DFT results

r2SCAN+rVV10 predicts that an N atom (bonded to C and N, and to Hf of the surface) of intact adsorbed 1,2,4-triazole on hydroxylated ($\bar{1}$11) surface of monoclinic HfO$_{2}$ with 2.3 terminal and 2.3 bridging OH groups per nm² (0.76 nm⁻² coverage) has a bond length N-C of 1.33 Å, a bond length N-N of 1.35 Å, a bond length N-Hf (to the surface) of 2.34 Å and a height above the adsorbate-free surface's top heavy atom of 0.5 Å.

DFT (PBEsol) predicts that a lattice vacancy (V$_{Mo}$) in bcc molybdenum (remark: this method missed its lab check) has a relaxation volume of -5.9 Å³, a slope of the formation energy with tensile biaxial strain in the (110) plane of 114 meV/% and a slope of the formation energy with tensile strain under uniaxial stress along [100] of 51 meV/%.

ωB97M-V//ωB97X-D3(BJ) predicts that the gas-phase dissociative ionization e⁻ + GeHMeCl2 → GeHMeCl + Cl⁺ + 2 e⁻ (remark: not checked against measurements) has a thermochemical threshold energy at 0 K of 17.17 eV.

r2SCAN on r2SCAN+rVV10 geometries gives a C atom (in C2H5S; bonded to 2 H, C and S) of the adsorbed product of the step OH* + EtSH → SEt* + H2O on surface-hydroxylated m-ZrO$_{2}$($\bar{1}$11) (4.5 OH_br/nm²) (0.75 nm⁻² coverage) (remark: the product may have lower forms) a Bader charge of C (ground state) of -0.10 e, a Bader charge of C (with the core hole, counting its charge) of -1.09 e and an adsorbate's gain of Bader electrons with the core hole (which overstates the charge transfer) of 0.25.